Crystal; System; Functional; Remark; Result
V_Al near the SiO2/Al0.25Ga0.75N interface on the polar faces of Al0.25Ga0.75N; d = 5.8 Å from interface 1 on the Al0.25Ga0.75N side, metal-polar Al0.25Ga0.75N (0001) contacting SiO2, 4×N coordination; HISS; "one site in one model; not converged with the cell's size; an unsure charge correction; the same calculation in HSE06 missed its lab check"; disproportionation energy U_eff for 2 D^q → D^(q+1) + D^(q−1), q = -2 0.47 eV
interstitial H near the interface of HfO2/SiO2 on Si0.75Ge0.25(001) strained to Si; 0.3 Å into the amorphous SiO2 from interface 4, the lower (001) face of Si0.75Ge0.25 against SiO2, bonded to 1 O at charge +1, bonded to 1 Si at charge -1; HSE06; "one site in one model; its rebonding leaves an atom further out short of a bond; not converged with the cell's size; its depth differs with its charge; this method missed its lab check"; disproportionation energy U_eff for 2 D^q → D^(q+1) + D^(q−1), q = 0 -1.67 eV
interstitial carbon close to the interface of nitridated SiO2 on the polar faces of 4H-SiC; 5.6 Å into the amorphous SiO2 from interface 2, the C face, (000-1), of 4H-SiC against nitrided SiO2, bonded to 2 O + 1 Si at charge +2, bonded to 1 O + 2 Si at charge -2; TASK; "one site in one model; includes a wider rearrangement of the stack; its rebonding leaves an atom further out short of a bond; involves a charge that breaks a bond of the interface's own; the defect moves or rebonds away from this site; not converged with the cell's size; the same calculation in HSE06 missed its lab check"; "disproportionation energy U_eff for 2 D^q → D^(q+1) + D^(q−1), q = 0 1.76 eV; disproportionation energy U_eff for 2 D^q → D^(q+1) + D^(q−1), q = -1 1.99 eV"
an O vacancy near the interface of amorphous Al2O3 on SnO(001); 3.8 Å into the amorphous Al2O3 from interface 2, at a site bonded to 3 Al; HSE06+D3(BJ); "one site in one model; a nearby site is lower; a lower state of another sort isn't counted; not converged with the cell's size; a lower structure may be missing; this method missed its lab check"; disproportionation energy U_eff for 2 D^q → D^(q+1) + D^(q−1), q = +1 0.71 eV
interstitial Ga near the interface of amorphous HfO2 on amorphous In3GaZn2O8; 0.0 Å into the amorphous In3GaZn2O8 from interface 2, bonded to 4 O at charge +3, bonded to 1 Ga + 3 O at charge +1; TASK; "one site in one model; includes a wider rearrangement of the stack; not converged with the cell's size; the same calculation in HSE06 missed its lab check"; disproportionation energy U_eff for 2 D^q → D^(q+1) + D^(q−1), q = +2 -1.84 eV
copper interstitial close to the amorphous SiO2/amorphous InGaZnO4 interface; d = 0.2 Å from interface 2 into a-InGaZnO4, bonding: 4 O (q = +3), 2 O (q = +1); HISS; "one site in one model; not converged with the cell's size"; disproportionation energy U_eff for 2 D^q → D^(q+1) + D^(q−1), q = +2 2.82 eV
gallium vacancy near the interface of HfO2 with the (110) surface of GaAs; d = 3.3 Å from interface 2 into GaAs, bottom (110) face of GaAs facing HfO2, 4-fold As coordination; r2SCAN; "one site in one model; the defect moves or rebonds away from this site; a broken-symmetry spin state; the same calculation in HSE06 missed its lab check"; disproportionation energy U_eff for 2 D^q → D^(q+1) + D^(q−1), q = 0 -0.61 eV
W on Si's site near the interface of SiO2 on Si3N4; 1.2 Å into the amorphous SiO2 from interface 2, at a site bonded to 1 N + 3 O; HISS; "one site in one model; includes a wider rearrangement of the stack; the same calculation in HSE06 missed its lab check"; disproportionation energy U_eff for 2 D^q → D^(q+1) + D^(q−1), q = 0 2.25 eV
V_O near the GeO2/Ge(111) interface; at a depth of 0.6 Å in amorphous GeO2 from interface 1, 2-fold coordinated by Ge; HISS; "one site in one model; not converged with the cell's size; the same calculation in HSE06 missed its lab check"; disproportionation energy U_eff for 2 D^q → D^(q+1) + D^(q−1), q = +1 -0.91 eV
interstitial oxygen in amorphous InGaZnO4 quenched at 270 K/ps; at a site where it rests at charge 0 as a peroxide ion, with O bonded to Ga at 2.05 Å, and O bonded to Zn at 1.98 Å, In at 2.28 Å, In at 2.29 Å; HISS; "a learned potential made the glass; not checked against measurements, and a related check on crystals missed; a single hole may be bound too weakly; one site in one model; includes a lasting rearrangement of the glass; a lower form of another sort isn't counted"; correlation energy U including structural relaxation -0.50 eV
interstitial H near the interface of Al2O3 on Ge(001); 7.0 Å into the Ge from interface 2, the lower (001) face of Ge against Al2O3, bonded to 2 Ge at charge +1, bonded to 1 Ge at charge -1; HSE06; "one site in one model; this method missed its lab check"; disproportionation energy U_eff for 2 D^q → D^(q+1) + D^(q−1), q = 0 -0.47 eV
Al-vacancy defect near the interface of pseudomorphically strained Al0.25Ga0.75N on GaN(0001); d = 6.1 Å into Al0.25Ga0.75N from interface 2, (000-1) N-face of GaN abutting Al0.25Ga0.75N, NN: 4 N; r2SCAN; "one site in one model; a broken-symmetry spin state; the same calculation in HSE06 missed its lab check"; disproportionation energy U_eff for 2 D^q → D^(q+1) + D^(q−1), q = 0 0.93 eV
interstitial H near the interface of pseudomorphic Ge on Si(001); 7.3 Å from interface 1 into the Ge, q = +1: bonded to 2 Ge, q = -1: bonded to 1 Ge; TASK; "one site in one model; a charge may be bound only by the small cell; the same calculation in HSE06 missed its lab check"; disproportionation energy U_eff for 2 D^q → D^(q+1) + D^(q−1), q = 0 -0.43 eV
hydrogen interstitial close to the amorphous HfO2/amorphous SiO2 interface; on the a-HfO2 side, 0.1 Å from interface 1, bonds: 1 O at charge +1, 1 Si at charge -1; HISS; "one site in one model; includes a wider rearrangement of the stack; the H stays a proton, with its electrons on the stack's own atoms; not converged with the cell's size; the same calculation in HSE06 missed its lab check"; disproportionation energy U_eff for 2 D^q → D^(q+1) + D^(q−1), q = 0 -3.14 eV
V_N near the SiO2/GaN interface on the polar faces of GaN; 0.7 Å into the GaN from interface 2 (N-face (000-1) GaN against SiO2), site bonded to 3 Ga + 1 Si; r2SCAN; "one site in one model; the defect moves or rebonds away from this site; includes a wider rearrangement of the stack; the same calculation in HSE06 missed its lab check"; disproportionation energy U_eff for 2 D^q → D^(q+1) + D^(q−1), q = +2 -1.80 eV
V_O near the Al2O3/Si(001) interface; 1.0 Å into a-Al2O3 from interface 2 (lower Si(001)/a-Al2O3 interface), site bonded to 2 Al and 1 Si; HISS; "one site in one model; a nearby site is lower; a lower state of another sort isn't counted; a lower structure may be missing; the same calculation in HSE06 missed its lab check"; disproportionation energy U_eff for 2 D^q → D^(q+1) + D^(q−1), q = +1 -0.68 eV
interstitial O near the interface of amorphous La2O3 on amorphous SiO2; 3.3 Å into the amorphous La2O3 from interface 1, bonded to 3 La + 1 O at charge 0, bonded to 4 La at charge -2; r2SCAN; "one site in one model; the defect moves or rebonds away from this site; not converged with the cell's size; the same calculation in HSE06 missed its lab check"; disproportionation energy U_eff for 2 D^q → D^(q+1) + D^(q−1), q = -1 -0.82 eV
substitutional N on an O site near the amorphous Al2O3/amorphous InGaZnO4 interface; 6.6 Å from interface 2 in a-InGaZnO4, coordinated by 2 Ga, 1 In and 1 Zn; HSE06; "one site in one model; includes a wider rearrangement of the stack; not converged with the cell's size; its depth differs with its charge; this method missed its lab check"; disproportionation energy U_eff for 2 D^q → D^(q+1) + D^(q−1), q = 0 -0.86 eV
substitutional Zr on an Al site near the amorphous ZrO2/amorphous Al2O3 interface; at a depth of 1.0 Å in amorphous Al2O3 from interface 1, 5-fold coordinated by O; HISS; "one site in one model; not converged with the cell's size; the same calculation in HSE06 missed its lab check"; disproportionation energy U_eff for 2 D^q → D^(q+1) + D^(q−1), q = 0 -0.34 eV
O interstitial in amorphous In2O3; site hosting a peroxo group at defect charge 0, one O bound to two In (2.15, 2.40 Å) and the other to three In (2.20, 2.23, 2.26 Å); HSE06; "a learned potential made the glass; not checked against measurements, and a related check on crystals missed; a single hole may be bound too weakly; one site in one model; a lower form of another sort isn't counted"; correlation energy U including structural relaxation -1.26 eV
interstitial copper close to the interface of SiO2 with the (001) face of silicon (model 2); 2.7 Å into the Si from interface 1, bonded to 1 O + 6 Si at charge +1, bonded to 1 O + 1 Si at charge -1; r2SCAN; "one site in one model; includes a wider rearrangement of the stack; its depth differs with its charge"; disproportionation energy U_eff for 2 D^q → D^(q+1) + D^(q−1), q = 0 -0.41 eV
near-interfacial H_i defect in the a-HfO2/single-layer WSe2 heterostructure; on the a-HfO2 side, 5.6 Å from interface 2, bonds: 1 O at charge +1, 3 Hf at charge -1; HSE06+D3(BJ); "one site in one model; this method missed its lab check"; disproportionation energy U_eff for 2 D^q → D^(q+1) + D^(q−1), q = 0 -3.74 eV
a Ga vacancy near the interface of HfO2 on GaN(0001); 6.1 Å into the GaN from interface 1, the Ga face, (0001), of GaN against HfO2, at a site bonded to 4 N; TASK; "one site in one model; the same calculation in HSE06 missed its lab check"; disproportionation energy U_eff for 2 D^q → D^(q+1) + D^(q−1), q = -1 0.39 eV
oxygen at an interstitial site near the junction of orthorhombic-phase Hf0.5Zr0.5O2(100) and amorphous SiO2; host a-SiO2, depth from interface 2: 1.0 Å, bonded neighbors: 1 O at q = +2, 1 Hf and 1 Si at q = -2; TASK; "one site in one model; includes a wider rearrangement of the stack; the defect moves or rebonds away from this site; its depth differs with its charge; the same calculation in HSE06 missed its lab check"; "disproportionation energy U_eff for 2 D^q → D^(q+1) + D^(q−1), q = +1 -0.54 eV; disproportionation energy U_eff for 2 D^q → D^(q+1) + D^(q−1), q = 0 0.39 eV; disproportionation energy U_eff for 2 D^q → D^(q+1) + D^(q−1), q = -1 -1.96 eV"